Computed values

Calculations on PbCsI2Br perovskite (space group P4/mmm) with r²SCAN (remark: doubtful: the cell and its end members may not have kept one structure) yield an enthalpy of mixing ΔH_mix from the Pm-3m end members CsPbBr3 and CsPbI3 of 2.609 meV per atom.